an interface-adjacent O vacancy for o-Hf0.5Zr0.5O2(100) on a-SiO2 (0.7 Å into the orthorhombic Hf0.5Zr0.5O2 from interface 1, at a site bonded to 1 Hf + 1 Zr, Fermi level at the VBM of orthorhombic Hf0.5Zr0.5O2, against O2 molecules) was studied in HISS (remark: one site in one model; not checked against measurements), where its ΔH_f (q = +2) equals -3.83 eV, its ΔH_f (q = +1) equals 1.22 eV and its ΔH_f (q = 0) equals 6.80 eV.
Within rev-vdW-DF2//r²SCAN+rVV10, the reaction Ru(EtCp)(dmpd) → C14H19Ru* + H* (by C-H scission; Ru(EtCp)(dmpd) = (2,4-dimethylpentadienyl)(ethylcyclopentadienyl)ruthenium) on bare ruthenium(0001) (lateral cell area: 1.01 nm²) (remark: r2SCAN+rVV10 missed its lab check on barriers; a lower path may exist; crowded by its periodic images; the adsorbed molecule has a nearly broken bond) is found to have a surface reaction barrier starting from the adsorbed state of 1.54 eV.